Simulation summary

When a neutral Ti vacancy defect in a sheet of ZrTi₂SnSe₈ (24-atom supercell, referenced to the pure elements) is calculated with r²SCAN, the energy of formation is 5.06 eV.